DFT results

SiGe3O8 (space group C2) | PBE (remark: doubtful) | mean distance to the nearest neighbour: 1.709 Å | mean distance from Ge to its 4 nearest neighbours: 1.763 Å
FePtSi$_2$ (001) (space group P2$_1$, monoclinic), 4.7 Å thick | PBE (remark: doubtful) | mean distance to the nearest neighbour: 2.348 Å | distance between the film's outermost nuclei: 2.885 Å | shortest distance between two atoms: 2.314 Å
Ge$_3$C (11$\bar{2}$0) (space group P6$_3$mc, hexagonal), 7.3 Å thick | PBE | mean distance to the nearest neighbour: 2.094 Å | distance between the film's outermost nuclei: 6.859 Å | shortest distance between two atoms: 1.937 Å
CoNiSi$_4$ (100) (space group P4/nmm, tetragonal), 3.8 Å thick | PBEsol | mean distance to the nearest neighbour: 2.279 Å | distance between the film's outermost nuclei: 2.033 Å | shortest distance between two atoms: 2.259 Å